According to r2SCAN+rVV10, ULiRbS3 [Cmcm, No. 63] has an occupied S 3p band centre relative to the VBM of -2.68 eV.

At the r2SCAN+rVV10 level, RhGeS3 [C2/m, No. 12] shows an occupied S 3p band centre relative to the VBM of -4.06 eV.

According to r2SCAN+rVV10, Np2MnCs2S6 [C2/m, No. 12] has an occupied Np 5f band centre relative to the VBM of -0.87 eV, a S 3p electron count per atom (filled states) of 4.7 and an occupied S 3p band centre relative to the VBM of -2.24 eV.

According to r2SCAN+rVV10, MgBaGeSe4 [P21/m, No. 11] has an occupied Se 4p band centre relative to the VBM of -2.32 eV.

According to r2SCAN+rVV10, Cs2GeCl4 [I4/mmm, No. 139] has an occupied Cl 3p band centre relative to the VBM of -3.29 eV.

According to r²SCAN, CdAgLaAs2 [P3m1, No. 156] has an occupied Cd 4d band centre relative to the VBM of -9.07 eV, an As 4s electron count per atom (filled states) of 1.6, an occupied As 4s band centre relative to the VBM of -10.81 eV, an As 4p electron count per atom (filled states) of 4.2 and an occupied As 4p band centre relative to the VBM of -2.55 eV.

At the r2SCAN+rVV10 level, Ba2GeSb4S10 [P42/mbc, No. 135] shows an occupied Sb 5s band centre relative to the VBM of -8.25 eV, a Sb 5p electron count per atom (filled states) of 2.4, a S 3p electron count per atom (filled states) of 4.8 and an occupied S 3p band centre relative to the VBM of -2.40 eV.

At the r2SCAN+rVV10 level, AcCaKBr6 [P-31c, No. 163] shows an occupied Br 4p band centre relative to the VBM of -0.94 eV.

At the r2SCAN+rVV10 level, C6H16GeI2P2 [P-1, No. 2] shows an occupied H 1s band centre relative to the VBM of -5.72 eV, an I 5p electron count per atom (filled states) of 5.5 and an occupied I 5p band centre relative to the VBM of -1.09 eV.

According to r2SCAN+rVV10, chalcopyrite InAgTe2 has an occupied Te 5s band centre relative to the VBM of -11.25 eV, a Te 5p electron count per atom (filled states) of 4.5 and an occupied Te 5p band centre relative to the VBM of -2.65 eV.

At the r2SCAN+rVV10 level, CeSrNa2Te4 [P2/m, No. 10] shows an occupied Te 5p band centre relative to the VBM of -1.28 eV.

According to r2SCAN+rVV10, CsBaPaS4 [I4mm] has an occupied Pa 5f band centre relative to the VBM of -1.24 eV, a S 3p electron count per atom (filled states) of 4.7 and an occupied S 3p band centre relative to the VBM of -1.58 eV.

At the r2SCAN+rVV10 level, Be2HgTl2Cl6 [P-1, No. 2] shows an occupied Cl 3p band centre relative to the VBM of -2.62 eV.

According to r2SCAN+rVV10, PdTl2I2Cl2 [Pmm2, No. 25] has an occupied I 5p band centre relative to the VBM of -1.93 eV, a Cl 3p electron count per atom (filled states) of 5.4 and an occupied Cl 3p band centre relative to the VBM of -2.97 eV.

According to r²SCAN, Cu2CeLi2S4 [C2/m, No. 12] has an occupied S 3p band centre relative to the VBM of -3.11 eV.

At the r2SCAN+rVV10 level, CeK2SbSe4 [P2/m, No. 10] shows an occupied Sb 5s band centre relative to the VBM of -8.92 eV, a Sb 5p electron count per atom (filled states) of 2.3, a Se 4p electron count per atom (filled states) of 4.8 and an occupied Se 4p band centre relative to the VBM of -2.83 eV.

At the r2SCAN+rVV10 level, HfCu2Rb2Se4 [C2/m, No. 12] shows an occupied Se 4p band centre relative to the VBM of -3.68 eV.

According to r2SCAN+rVV10, TcPbNa2Cl8 [P2/m, No. 10] has an occupied Cl 3p band centre relative to the VBM of -2.58 eV.

According to r2SCAN+rVV10, BiSbSeBr [R-3m, No. 166] has an occupied Sb 5p band centre relative to the VBM of -2.18 eV, a Se 4p electron count per atom (filled states) of 4.5, an occupied Se 4p band centre relative to the VBM of -3.23 eV, a Br 4p electron count per atom (filled states) of 5.4 and an occupied Br 4p band centre relative to the VBM of -3.62 eV.

At the r2SCAN+rVV10 level, K2HfBr4Cl2 [C2/m] shows an occupied Cl 3p band centre relative to the VBM of -1.97 eV.

According to r²SCAN, Ba2Ag5CmS6 [C2/m, No. 12] has an ε_5f − E_VBM (Cm, occupied states) of -2.84 eV, a S 3p electron count per atom (filled states) of 5.0 and an occupied S 3p band centre relative to the VBM of -2.61 eV.

According to r²SCAN, V4SnS8 [F-43m, No. 216] has an occupied S 3p band centre relative to the VBM of -3.39 eV.

According to r²SCAN, AgSrLiGeS4 [I-4, No. 82] has an occupied S 3p band centre relative to the VBM of -3.02 eV.

At the r2SCAN+rVV10 level, Rb3Tl2Br9 [P-3m1] shows an occupied Br 4p band centre relative to the VBM of -1.17 eV.